First-principles data

r2SCAN predicts that an In atom (bonded to 5 O; 2.78 Å from the defect) at interstitial H (charge -1; as H on metal; nearest metals Zn at 1.7 Å, In at 1.8 Å, Zn at 2.8 Å, In at 2.8 Å and Ga at 2.9 Å) in a-InGaZnO4 (remark: such values missed their lab check, which had only other elements; a learned potential made the glass; usually not the lowest form at this charge) has a quadrupole coupling C_Q of ¹¹⁵In of 247 MHz and a field-gradient asymmetry η of 0.63.